Calculated properties

Task: estimate the HSE result for O-deficient site (V_O) with added N close to the a-SiO2/a-InGaZnO4 interface (a-SiO2 side of interface 1, d = 0.3 Å) (remark: one site in one model; shallow levels aren't counted; the passivant doesn't stay bonded at the defect; includes a wider rearrangement of the stack; a more oxidized form may be more stable; its depth differs with its charge).
Answer: stable charge state at the VBM of amorphous InGaZnO4 5 e